At the r²SCAN level, a sheet of MoReS3Se (+1.5% uniaxial strain along a shortest lattice vector) (remark: doubtful) shows a work function of 4.70 eV.
At the PW91+SOC level, a sheet of MoReS4 (-1.6% biaxial strain in its plane) shows a work function of 4.60 eV.
At the PBE level, a freestanding sheet of WReSe₄ shows a work function of 4.26 eV.
At the PBE level, a freestanding sheet of SnReS₂Se₂ shows a work function of 5.31 eV.
At the LDA level, a freestanding sheet of WZrTe₄ shows a work function of 5.27 eV.
At the PBE level, a freestanding sheet of TaNbS₂Se₂ (uniaxially strained by -1% along a shortest lattice vector) shows a work function of 4.97 eV.
According to PBE, a freestanding sheet of LuLaTe₆ (ε_biax = -1.2% in plane) has a work function of 5.09 eV.
According to WC, a freestanding sheet of TaSe₂ has a work function of 4.86 eV.
According to HSE06, a sheet of AsVSe4 (remark: doubtful: this k-mesh is coarse for a metal) has a work function of 5.42 eV.
At the PBEsol level, a freestanding sheet of NbS₂ (using the VS₂ cell parameters) shows a work function of 6.06 eV.
According to r2SCAN+SOC, a freestanding sheet of In₂Te₃ has a work function of 5.54 eV.
At the HSEsol level, a freestanding sheet of CuO (remark: doubtful: this k-mesh is coarse for a metal) shows a work function of 5.53 eV.
At the PW91 level, a freestanding sheet of AuInS₂ (using the AuInSe₂ cell parameters) (remark: doubtful) shows a work function of 4.85 eV.
According to PBE, a sheet of YInNb2S4Se4 (remark: doubtful) has a work function of 5.44 eV.
At the PBE+D3(BJ) level, a freestanding sheet of CuSnO₂ (uniaxially strained by -1% along a shortest lattice vector) (remark: doubtful) shows a work function of 4.88 eV.
At the PBE level, a freestanding sheet of ZrSnSe₄ shows a work function of 5.78 eV.